First-principles data

| Compound | Symmetry | Functional | Result |
|---|---|---|---|
| orthorhombic InRhLa2 | Pnma | DFT (r2SCAN) | partial DOS of La 5d states at EF per eV and La atom 0.95; partial DOS of La 4f states at EF per eV and La atom 0.10; partial DOS of Rh 4d states at EF per eV and Rh atom 0.25; partial DOS of In 5s states at EF per eV and In atom 0.027; partial DOS of In 5p states at EF per eV and In atom 0.60 |
| orthorhombic IrMo2B2 | Immm | DFT (r2SCAN) | ε″ (interband, 3 eV) 21; ε″ (interband, 5 eV) 11 |
| monoclinic Cd2PbCs2Se4 | C2/m | r²SCAN+rVV10 | Cd–Se nearest-neighbor distance 2.58 Å; Pb–Se nearest-neighbor distance 3.09 Å; Cs–Se nearest-neighbor distance 3.65 Å |
| monoclinic NiNbZrP | P21/m | DFT (r2SCAN) | partial DOS of Zr 4d states at EF per eV and Zr atom 1.00; partial DOS of Nb 4d states at EF per eV and Nb atom 0.73; partial DOS of Ni 3d states at EF per eV and Ni atom 0.70; partial DOS of P 3p states at EF per eV and P atom 0.084 |